Computed values

- AgCu2Al (R-3m), at 4.5 GPa: r2SCAN density of states within about 0.2 eV of the Fermi level 0.247 states/eV per atom
- Al2CoTi (P4/mmm, no. 123): PBE energy of formation -0.49 eV per atom